At the DFT (PBE) level, Te₂W (Pmn2₁) shows a mean density of states in a window of roughly ±0.4 eV centred on EF of 0.271 states/eV per atom.
According to PBE+D3(BJ), MoTe2 (P21/m) has a mean density of states in a window of roughly ±0.4 eV centred on EF of 0.370 states/eV per atom.
According to DFT (PBE), substitutional Si on the As site (next to 6 Hf and 3 Ru) in AsHf₂PRu₂ (P-6) (1 in 6) has a mean density of states in a window of roughly ±0.4 eV centred on EF of 0.469 states/eV per atom.
At the optB88-vdW level, Ti substituting for Sc in Sc4Ir7Si6 (Im-3m) (1 in 8) shows a mean density of states in a window of roughly ±0.4 eV centred on EF of 0.437 states/eV per atom.
According to revPBE, LaFe4P12 (Im-3) (remark: doubtful) has a mean density of states in a window of roughly ±0.4 eV centred on EF of 0.303 states/eV per atom.
At the DFT (r2SCAN) level, substitutional Zn on the Pd site in Au₂PdSn₃ (P-3m1) (16.7% Zn) shows a mean density of states in a window of roughly ±0.4 eV centred on EF of 0.361 states/eV per atom.
According to DFT (PBE), IrO₄W (I4₁md) (remark: doubtful) has a mean density of states in a window of roughly ±0.4 eV centred on EF of 0.488 states/eV per atom.
At the DFT (PBEsol) level, a neutral Sc-on-Al antisite in AlSc (R-3m) (under +4.5% of biaxial strain in the (111) plane, 32-atom cell) shows a mean density of states in a window of roughly ±0.4 eV centred on EF of 0.711 states/eV per atom.
According to DFT (PBE), substitutional Pb on the Bi site in Laves phase Bi₂Cs (Fd-3m) (1 in 16) (remark: doubtful) has a mean density of states in a window of roughly ±0.4 eV centred on EF of 0.377 states/eV per atom.
At the RPBE level, CuAlTe2 (R3m) shows a mean density of states in a window of roughly ±0.4 eV centred on EF of 0.122 states/eV per atom.
According to DFT (PBEsol), Ru7Rh3 (P-6m2) has a mean density of states in a window of roughly ±0.4 eV centred on EF of 0.995 states/eV per atom.
According to r²SCAN+rVV10, In substituting for Zr in ZrWS4 (P-6m2) (1 in 4) has a mean density of states in a window of roughly ±0.4 eV centred on EF of 0.153 states/eV per atom.
At the DFT (r2SCAN) level, B2 IrLu (Pm-3m) (remark: doubtful: the average over energy may be far from the value at the Fermi level itself, and can even change the other way) shows a mean density of states in a window of roughly ±0.4 eV centred on EF of 0.345 states/eV per atom.
According to DFT (PBE), a neutral Li self-interstitial in H₄Li₄Rh (I4/m) (36-atom cell) has a mean density of states in a window of roughly ±0.4 eV centred on EF of 0.146 states/eV per atom.
At the DFT (PBEsol) level, CoCuNi (P3m1) shows a mean density of states in a window of roughly ±0.4 eV centred on EF of 1.058 states/eV per atom, a spin polarisation near the Fermi level of -61.98 % and a largest atomic spin magnetic moment of 1.612 μ_B.
According to DFT (r2SCAN), antifluorite Mg₂Pb has a mean density of states in a window of roughly ±0.4 eV centred on EF of 0.065 states/eV per atom.
According to DFT-LDA, Ge₂SiTe₂Zn (R3m) has a mean density of states in a window of roughly ±0.4 eV centred on EF of 0.242 states/eV per atom.
According to DFT (r2SCAN), a substitutional Pb atom in Al (1.85% Pb) has a mean density of states in a window of roughly ±0.4 eV centred on EF of 0.347 states/eV per atom.
At the DFT (r2SCAN) level, a neutral Hf vacancy (site 2 of 2) in Hf3TiC4 (C2/m) (32-atom cell) shows a mean density of states in a window of roughly ±0.4 eV centred on EF of 0.258 states/eV per atom.
According to rev-vdW-DF2, substitutional In on the Zn site in Cu₃Mg₂Zn (R-3m) (1 in 4) (remark: doubtful) has a mean density of states in a window of roughly ±0.4 eV centred on EF of 0.374 states/eV per atom.
At the AM05 level, substitutional Ta on the Nb site (next to 2 C and 4 N) in CN₄Nb₂Ti₃ (Cm) (25% Ta) shows a mean density of states in a window of roughly ±0.4 eV centred on EF of 0.400 states/eV per atom.
According to DFT (PBE), a neutral Hg-on-S antisite (5-fold site) in Ba2CuHgS4 (P4/mmm) (32-atom cell) (remark: doubtful) has a mean density of states in a window of roughly ±0.4 eV centred on EF of 0.146 states/eV per atom.
According to DFT-LDA, the neutral Ti vacancy (11-fold site) in BSi₂Ti₆ (P-62m) (27-atom cell) has a mean density of states in a window of roughly ±0.4 eV centred on EF of 0.910 states/eV per atom.
According to LDA (VWN), O₄TaW (Cmmm) (remark: doubtful: the cell's symmetry or starting geometry may have kept it from a lower structure) has a mean density of states in a window of roughly ±0.4 eV centred on EF of 0.416 states/eV per atom.